Computed values

Q: What does r2SCAN+rVV10 give for orthorhombic Ba₃PdSb₂ (Pnma)?
A: The number of electrons in occupied 5p states per Sb atom is 4.7 and the occupied Sb 5p band center relative to the valence band maximum is -1.67 eV.

Q: What does HSE06 give for cubic F₁₂FrHg₃Na₄ (Im3̄)?
A: The calculated energy gap is 0.00 eV.

Q: What does r2SCAN+U+rVV10 give for monoclinic Cl₄CoMg (P2/m)?
A: The electron effective mass along b is 16 m_0.

Task: estimate the r2SCAN result for cubic HfSb (P2₁3).
Answer: modulus of the antimony nuclear quadrupole coupling e²Qq/h 66.2 MHz and max. NQR freq. (Sb) 19.9 MHz